* W₂CrB₆ (space group Cmcm): r2SCAN density 9.84 g/cm³, energy above competing phases 81 meV/atom, cohesive energy 6.56 eV/atom, states at Fermi level 0.12 per eV per atom
* scheelite-type silver pertechnetate (space group I4₁/a): r2SCAN density 5.52 g/cm³, energy above competing phases -154 meV/atom, cohesive energy 4.64 eV/atom
* elpasolite Rb₂NaFeF₆: r2SCAN density 4.02 g/cm³, energy above competing phases -47 meV/atom, cohesive energy 4.21 eV/atom
* Ge₅Sb₂Te₅ (space group Cm): r²SCAN+D4 density 6.18 g/cm³, states at Fermi level 0.015 per eV per atom
* ramsdellite TiO2 (space group Pnma): r2SCAN density 3.90 g/cm³, energy above competing phases 57 meV/atom, cohesive energy 6.72 eV/atom [measured: density = 3.87 g/cm³ (TiO2-R (ramsdellite)); TiO2 (rutile, P42/mnm): cohesive energy = 6.6 eV per atom]
* TlCoMn₃O₈ (space group R-3m): r²SCAN+rVV10 density 5.07 g/cm³, energy above competing phases 26 meV/atom, cohesive energy 4.90 eV/atom
* RbKS (space group Pnma): r2SCAN density 2.67 g/cm³, energy above competing phases -8 meV/atom, cohesive energy 2.76 eV/atom
* Li₃Ti₃O₇ (space group R3): r2SCAN density 3.72 g/cm³, energy above competing phases 36 meV/atom, cohesive energy 5.93 eV/atom
* BaPtSn (space group P6₃/mmc): r2SCAN density 8.25 g/cm³, energy above competing phases 127 meV/atom, cohesive energy 4.50 eV/atom, states at Fermi level 0.89 per eV per atom
* Rb₂LiLuF₆ (space group Fm-3m): PBE density 4.80 g/cm³, energy above competing phases -7 meV/atom, cohesive energy 4.74 eV/atom
* cubic double perovskite Ba₂ScOsO₆: HSE06 density 7.48 g/cm³
* VMnB₂ (space group Cc): r2SCAN density 6.07 g/cm³, cohesive energy 5.70 eV/atom, states at Fermi level 0.379 per eV per atom
* Li2MnN2 (space group Ibam): r2SCAN density 3.21 g/cm³, energy above competing phases -10 meV/atom
* Tm₂S₃ (thulium sesquisulfide) (space group R-3): r2SCAN density 5.75 g/cm³, energy above competing phases 18 meV/atom [measured: Tm2S3 (phase not stated): density = 6.27 g/cm³ (pycnometry)]
* Rb₂PdI₅Br (space group P42₁2): r²SCAN+rVV10 density 4.95 g/cm³, energy above competing phases 9 meV/atom, cohesive energy 2.58 eV/atom
* Heusler GdCu₂In: r2SCAN density 9.08 g/cm³, energy above competing phases 40 meV/atom, cohesive energy 3.88 eV/atom, states at Fermi level 0.34 per eV per atom